Calculated properties

PET-OMat-S (machine-learned potential) run on Hf3NbC2Si2 (P3m1) finished: bulk modulus K = 170 GPa
r2SCAN+SOC run on monoclinic LiAl2Pt3Pd6 (C2/m, No. 12) finished: E_f = -0.53 eV per atom
DFT-HSE06 run on monoclinic Fe5Ga (C2/m, No. 12), (100) surface plane, 6.9 Å thick film (remark: doubtful: it includes the strain energy of another functional's geometry) finished: E_surf = 2.09 J/m²
DFT (LDA) run on rhombohedral K4ZnSb2 (R-3m, No. 166), (10-10) surface plane, 8.6 Å thick film finished: ionization energy = 2.54 eV